When vanadium replacing Ge in lithium orthogermanate (Cmcm) (1 out of 4) is calculated with DFT-PBEsol, the lattice parameter a is 7.822 Å, the lattice constant b is 7.282 Å, the c is 6.069 Å, the average distance from the impurity site to the 4 nearest atoms is 1.796 Å and the lattice volume change on a per-atom basis is 0.286 %.